Simulation summary

When CsIn(CO3)2 (space group R-3c) (temperature: 300) is calculated with r2SCAN meta-GGA, the directionally averaged lattice thermal conductivity κ_l at 300 K for a monoisotopic composition (Peierls–Boltzmann equation, r2SCAN) is 1.37 W/m·K, the four-phonon scattering fraction for heat-carrying modes at 300 K from the Boltzmann transport equation with r2SCAN is 29 % and the mean free path above which phonons carry half of the heat at 300 K (Boltzmann transport, r²SCAN) is 10.0 nm.

We ran r2SCAN meta-GGA on Ra₂IBrF₂ (space group #11) and found that its directionally averaged lattice thermal conductivity κ_l at 300 K for a monoisotopic composition (Peierls–Boltzmann equation, r2SCAN) is 1.01 W/m·K and its four-phonon scattering fraction for heat-carrying modes at 300 K from the Boltzmann transport equation with r2SCAN is 14 %.

When MoWTi₂S₁₀ (space group #31) (temperature: 300) is calculated with r2SCAN+rVV10, the directionally averaged lattice thermal conductivity κ_l at 300 K for a monoisotopic composition (Peierls–Boltzmann equation, r2SCAN) is 10.52 W/m·K, the four-phonon scattering fraction for heat-carrying modes at 300 K from the Boltzmann transport equation with r2SCAN is 17 % and the mean free path above which phonons carry half of the heat at 300 K (Boltzmann transport, r²SCAN) is 46.1 nm.